Computed values

fifth intermediate in the aqueous cleavage of the Ge-O bond of Ge(OH)3-OSiH3 (a cluster model of SiGe's oxide) by oxalic acid, 3 further explicit waters, etchant at 1 mol/L, associative path; at this point: adduct | B3LYP-D4/C-PCM | Ge-O bond distance (bond to the leaving group) 1.979 Å
intermediate in the aqueous cleavage of the Ge-O bond of Ge(GeH3)3-OGeH3 (a cluster model of germanium's native oxide) by F⁻, 3 further explicit waters, etchant at 1 mol/L, associative path; at this point: adduct | B3LYP-D4/C-PCM | Ge-O bond distance (bond to the leaving group) 1.951 Å | internuclear separation R(Ge–F) of the new bond 2.312 Å | entering group–reaction centre–leaving group bond angle 178 °
the third intermediate in the aqueous cleavage of the Ge-O bond of Ge(OH)F2-OSiH3 (a cluster model of SiGe's oxide) by HF, 3 further explicit waters, etchant at 1 mol/L, associative path; at this point: adduct | B3LYP-D4/C-PCM | Ge-O bond distance (bond to the leaving group) 2.023 Å
the first intermediate in the aqueous cleavage of the Ge-O bond of Ge(OH)3-OSiH3 (a cluster model of SiGe's oxide) by OH⁻, 4 further explicit waters, etchant at 1 mol/L, associative path; at this point: adduct | B3LYP-D4/C-PCM | Ge-O bond distance (bond to the leaving group) 1.837 Å